Simulation summary

Compound; Symmetry; Method; Color coordinate L*; CIELAB red-green coordinate a*; b*; C* (CIELAB color)
Sc3Ru; Pnma; r2SCAN; 77; -1; -1; 1
LiC6; P6/mmm; r2SCAN; 82; -13; 35; 37
MoNb4Ru; P4/mmm; r2SCAN; 83; -1; 1; 1
Bi2LaPd7; I4/mmm; r2SCAN; 78; 1; 1; 2